{"formula": "hexagonal intermetallic TbHg₂", "sg": "P6/mmm, no. 191", "xc": "r2SCAN+D4", "G [GPa]": 36, "Young's modulus of elasticity [GPa]": 94}
{"formula": "hexagonal ScMn₆Ge₆ (scandium manganese germanide)", "sg": "P6/mmm, no. 191", "xc": "r2SCAN", "G [GPa]": 101, "Young's modulus of elasticity [GPa]": 244}
{"formula": "tetragonal intermetallic ZrHg", "sg": "P4/mmm, no. 123", "xc": "r2SCAN", "G [GPa]": 49, "Young's modulus of elasticity [GPa]": 129}
{"formula": "orthorhombic intermetallic Cr₃Rh₇", "sg": "Amm2, no. 38", "xc": "r2SCAN", "G [GPa]": 111, "Young's modulus of elasticity [GPa]": 285}